Simulation summary

ZrTaNbMo3C6 (space group Pm)
functional: DFT (PBEsol)
remark: doubtful: the cell and its end members may not have kept one structure
energy of mixing from ZrTa2Mo3C6 and ZrNb2Mo3C6 in the P2/m structure: -0.480 meV/atom